| compound | functional | remark | relative energy of substitutional F, referenced to the most stable F state there [eV] | relative energy of interstitial F, referenced to the most stable F state there [eV] |
|---|---|---|---|---|
| fluorine migration along a Σ5 [001](310) symmetric tilt grain boundary of bcc-W | DFT (PBEsol) | the same calculation in r2SCAN missed its lab check | 0.40 | 0.00 |